DFT results

near-interfacial V_O defect containing 2 added F atoms, a-HfO2 on a-InGaZn4O7 (0.9 Å into the amorphous InGaZn4O7 from interface 2) was studied in HISS (remark: one site in one model; shallow levels aren't counted), where its stable charge state q for any E_F in the a-InGaZn4O7 gap equals 0.00 e.